At the DFT-PBEsol level, monoclinic IrPdNi₆Si₈ (space group Pm) shows a formation energy of -0.60 eV/atom.
According to PBE+D3(BJ), cubic K₃TeF (space group Pm3̄m) has an electron effective mass of 0.28 m_e.